| crystal | space group | functional | bulk modulus [GPa] |
|---|---|---|---|
| CrZnMg14O16 | Pmmm, no. 47 | r2SCAN+U | 168 |
| PdTi2P2 | P63/mmc, no. 194 | r2SCAN meta-GGA | 153 |
| TiNi15Sn4 | P4/mmm | r2SCAN meta-GGA | 192 |
| C12H20Si2 | C2221, no. 20 | r2SCAN+rVV10 | 10 |
| SnTaRu2 | I4/mmm, no. 139 | r2SCAN meta-GGA | 245 |
| La8Sb5As | I-4, no. 82 | r2SCAN+rVV10 | 60 |
| FeAg3F8 | P1, no. 1 | r2SCAN+U | 34 |
| GaMg2Ca | Cmcm, no. 63 | r2SCAN meta-GGA | 40 |
| TiHfN | Pmn21, no. 31 | r2SCAN meta-GGA | 202 |
| Bi3Tb4 | I-43d, no. 220 | r2SCAN+rVV10 | 65 |
| BaAg2HfS4 | I222 | r2SCAN+rVV10 | 43 |
| ZnB2S4O16 | P21/c, no. 14 | r2SCAN meta-GGA | 54 |
| quadruple perovskite Ti4Cu3SrO12 | - | r2SCAN meta-GGA | 225 |
| ZnPdHfMg | F-43m, no. 216 | r2SCAN meta-GGA | 118 |
| ScNi2P2 | I4/mmm | r2SCAN meta-GGA | 170 |
| Al3CrLa3Ge2 | P-62m, no. 189 | r2SCAN meta-GGA | 71 |